HSE06 gives a single N-for-O substitution in a low-density model of amorphous InGaZnO₄ at 5.24 g/cm³ (O site, pre-defect bonds 1.82/1.89 Å to Ga and 2.03 Å to Zn, E_F = E_C, vs. ½N₂ and ½O₂) (remark: a learned potential made the glass; not checked against measurements, and a related check on crystals missed; one site in one model) a defect formation energy, q = +1 of 6.16 eV and a defect formation energy, q = -1 of 3.85 eV. RPBE//rev-vdW-DF2 predicts that *WOF₄ + *H → *WOF₃ + *HF on W(110) (remark: this method puts whole depositions too far uphill) has a ΔE_rxn (species adsorbed separately) of 0.65 eV. ωB97M-V//ωB97X-D3(BJ) predicts that the gas-phase reaction Hf(CH3O)3Cp + cyclo[NHSiH2NHSiH2] → Hf(NHSiH2NHSiH2(cyclo[CHCHCHCHCH]))(CH3O)3 (second reactant: a molecular model of a silazane ring of two Si; surface modeled: silicon nitride) (remark: not checked against measurements; another of the model's groups binds in the highest saddle, which may lie too low; a structure keeps a stray imaginary mode) has a ΔH‡(298 K) relative to separated reactants on the singlet surface of 62.7 kJ/mol. optB88-vdW//rev-vdW-DF2 gives the reaction CuCl* + Al* → AlCl* + Cu* on Al-terminated θ-CuAl2(001) (remark: the same calculation in rev-vdW-DF2 missed its lab check; the saddle is only one stage's, and another may be higher; DFT didn't follow the whole path) an energy barrier measured from the isolated adsorbed reactants of 0.57 eV. rev-vdW-DF2 gives Ti(N(CH3)2)2N adsorbed on N/Ti-terminated TiN(100) a Bader charge on the adsorbate (net) of -0.67 e, a work function shift on adsorption at 1 adsorbate per 1.07 nm² of 0.03 eV and a wavenumber of the stiffest harmonic adsorbate mode of 3022 cm-1. HSE06-D3(BJ)//r2SCAN+rVV10 predicts that the reaction CH2CH(CH3)2* → H* + CH2C(CH3)2(g) (β-hydride elimination; the group's β H atom goes to a surface Si atom that is two bonds from its site) at the two atoms of one dimer (Si-CH2CH(CH3)2 and Si-H) on (001)-(2×1) surface of Si, clean away from the reaction site (surface cell area 2.36 nm²) (remark: not checked against measurements; a state with two lone dangling bonds may have a lower, spin-polarized form) has a ΔE_rxn (separated products) of 1.91 eV, a ΔE_rxn (adsorbed products, before desorption) of 0.95 eV and a desorption energy E_des (gaseous product) of 0.96 eV. transition-state theory on r2SCAN+rVV10 gives the reaction [C2F3O2]* + HfCp(NMe2)3 → NMe2* + [C2F3O2]Hf(C5H5)(NMe2)2* (HfCp(NMe2)3 = (cyclopentadienyl)tris(dimethylamido)hafnium) at a full inhibitor layer of CF3COOH (bound by CF3COOH → C2O2F3* + ½ H2; 6.3 per nm²), less one molecule per cell, on pristine Ru(0001) (lateral cell area 1.57 nm², under 10 Pa of gas) (remark: not checked against measurements; from a constrained structure, not a true saddle; the adsorbed precursor is ionized, so this holds only at about one per cell; with estimated vibrations) a log10 of the first-order pre-exponential factor for reaction of the adsorbed species in s⁻¹ at 250 °C of 8.4 and a common logarithm of the forward reaction rate coefficient (per second, from the adsorbed state) at 250 °C of -32.8. HSE06 on r2SCAN geometries gives a Ga atom (bonded to 5 O at 1.87 to 2.19 Å) in amorphous In-Ga-Zn oxide (In:Ga:Zn = 2:1:3) (defect-free, quenched sample 2) (remark: such values missed their lab check; a learned potential made the glass; the sign means little, as η is near 1) a ⁷¹Ga quadrupolar coupling constant C_Q of -17.4 MHz. ωB97M-V//r2SCAN+rVV10 gives AlEt3 adsorbed on amorphous SiO2 with 4.1 Si-CH3 per nm² (coverage 0.69 per nm², reacted: split into AlC4H10 (on O) and C2H5 (on Si), 1 Al-C bond opened) (remark: not checked against measurements; one small patch, and a learned potential made the glass; counts from the monomer, though the vapour can be largely dimers; other products may be lower) an adsorption energy of the reacted state relative to the gas-phase molecule (negative if exothermic) of -1.83 eV. TASK on r2SCAN geometries gives B-doped SiGe (F-43m, 2.2×10²⁰ cm⁻³, 0.926% of Ge sites substituted) (ordered alloy, periodic dopants in charge state q = 0, undoped lattice parameters from r2SCAN, w/o SOC) (remark: not checked against measurements) a dopant scattering strength for holes 0.14 eV from the band edge at scattering vector 0.38 Å⁻¹, as rms matrix element times cell volume of 49 eV Å³. BEEF-vdW on rev-vdW-DF2 geometries gives an ordered monolayer of the thiol C18H38S (R-SH → RS* + H*, R = octadecyl, H* on a surface anion) on pristine (001) facet of monoclinic-phase HfO₂ (3.79 molecules/nm², 1 per cell) (remark: this kind of calculation missed its lab check; such changes were mostly too negative) a work function shift ΔΦ on coating (vacuum-level step, excluding band bending) of -1.13 eV. HSE06 gives interstitial K in 3C-SiC (space group F-43m) (remark: a lower state may be missing; this method missed its lab check) a trap level E_t − E_v (+1/0) of 2.04 eV and a trap depth E_c − E_t (+1/0) of 0.19 eV. harmonic transition-state theory on RPBE//rev-vdW-DF2 gives the reaction Si(CH3)2(N(C(CH3)(NCH(CH3)2))(CH(CH3)2))* → iPr-amd* + Si(CH3)2* on Cu(111) (iPr-amd: N,N'-diisopropylacetamidinate) a log10 k_fwd (s⁻¹) at 200 °C of 3.5, a log10 k_fwd (s⁻¹) at 300 °C of 5.2, a log10 k_fwd (s⁻¹) at 400 °C of 6.3 and a lg(k_rev/s⁻¹) at 300 °C, site-normalised, unit coverages of 3.6. scalar-relativistic CCSD(T) predicts that an isolated pair of neutral V and Zn atoms (lowest electronic state found, relative to the separate atoms) (remark: not checked against measurements) has an interatomic potential at 2.2 Å of 0.493 eV and an interatomic potential at 2.4 Å of 0.091 eV. optB88-vdW//rev-vdW-DF2 predicts that breakdown of MoO₂(C₂H₄)Cl already adsorbed on molybdenum (110) into MoO₂Cl* and C₂H₄* (remark: this method puts whole depositions too far uphill) has a ΔE_rxn (species adsorbed separately) of -0.23 eV. one-shot HSE06 on r2SCAN+rVV10 orbitals and geometries gives a slab model of the monoclinic ZrO₂ (100) surface (P21/c, free-standing, 6 cation layers) (adsorbate-free (1 × 2) surface unit cell) (remark: not checked against measurements) a surface energy γ (mean of both faces) of 1.62 J m⁻² and a total energy relative to the bulk m-phase (P21/c) of 468.0 meV per cation. B2GP-PLYP-D3(BJ)//ωB97X-D3(BJ) predicts that the gas-phase dissociative ionization e⁻ + SiCl2(OiPr) → SiCl2⁺ + OiPr + 2 e⁻ (remark: not checked against measurements) has a thermochemical threshold E_th(0 K) of 12.72 eV. transition-state theory on r2SCAN+rVV10 predicts that tetrakis(dimethylamido)hafnium adsorbed on bare WC(0001), ending in W (0.88 nm² surface unit cell) (remark: not checked against measurements) has an Arrhenius activation energy for molecular desorption (250 °C) of 3.98 eV, a log10 of the desorption prefactor of the molecularly adsorbed species in s⁻¹ at 250 °C of 24.2, a decadic logarithm of the molecular desorption rate constant in s⁻¹ at 150 °C of -23.2, a decadic logarithm of the molecular desorption rate constant in s⁻¹ at 250 °C of -14.2, a decadic logarithm of the molecular desorption rate constant in s⁻¹ at 350 °C of -8.0 and a decadic logarithm of the molecular desorption rate constant in s⁻¹ at 450 °C of -3.6. scalar-relativistic r2SCAN predicts that an isolated Si⁰–Ti⁰ atom pair (lowest electronic state found, unrestricted calculation) has a ⟨S**2⟩ at r = 1.6 Å of 2.01, a ⟨S**2⟩ at r = 1.8 Å of 2.02 and a ⟨S**2⟩ at r = 2 Å of 2.15. HSE06 predicts that a lithium substitutional on silicon in beta-silicon nitride (space group No. 176) has a Li–N nearest-neighbour bond length for charge -2 of 1.87 Å and a displacement of Li from the lattice site in charge state -2 of 0.09 Å. r2SCAN + T-matrix and Boltzmann transport predicts that a vanadium substitutional in carbon (space group No. 227) (neutral charge state, 1 unpaired electron, defect concentration 1 × 10²⁰ cm⁻³) (remark: this method missed its lab check; leaves out scattering by the defect's spin or reorientation; rough, as its electronic state depends on the k-points) has a reduction in lattice thermal conductivity at 300 K of 79 % and an increase in inverse thermal conductivity at 300 K of 1.6 m K/kW. optB88-vdW//rev-vdW-DF2 gives cleavage of NH₂* into NH* and H* on Ir(211) with 9.1 NH per nm² preadsorbed (1.09 nm² surface supercell) (remark: the same calculation in rev-vdW-DF2 missed its lab check on clean surfaces' barriers; the layer rearranges into a higher form than its reference, and a lower one may exist) a barrier height from the adsorbed reactant to the transition state of 1.19 eV, a reverse activation energy relative to the separately adsorbed products of 0.51 eV and an E_TS(covered) − E_TS(clean), both relative to the gas phase of 0.88 eV. HSE06-D3(BJ)//r2SCAN+rVV10 gives the reaction Ru(tmm)(CO)3 → Ru(tmm)(CO)2* + CO (Ru(tmm)(CO)3 = tricarbonyl(trimethylenemethane)ruthenium) at a full inhibitor layer of acetylacetone (enol) (bound by Hacac + OH* → C5H7O2* + H2O; 3.6 per nm²), less one molecule per cell, on a-Al₂O₃ with an OH site density of 7.2 sites/nm² (1.11 nm² surface unit cell) (remark: not checked against measurements; an unconfirmed saddle; one patch of a glass that a learned potential made; the slab has a lower form) a transition-state energy relative to the separated reactants of 1.81 eV, an activation energy E_a referenced to the adsorbed state of 2.28 eV and a ΔE_TS, inhibited minus uninhibited surface, each at its best site of 1.06 eV. RPBE ΔSCF on r2SCAN+rVV10 geometries predicts that a Pt atom (in C8H12Pt; bonded to 3 C, and to Al and 2 Ru of the surface) of reacted Pt(MeCp)Me3 (split into C8H12Pt (on Al and Ru), CH3 (on Al and Ru) and H (on Ru)) on clean RuAl(110) surface (adsorbate coverage of 1.00 per nm²) (remark: not checked against measurements; other products may be lower; less sure for a transition metal in a compound) has a core-level Pt 4f7/2 binding-energy shift (relative to Pt bonded to 8 C in gaseous Pt(MeCp)Me3, after adding the adsorbate-free surface's work function) of -2.11 eV.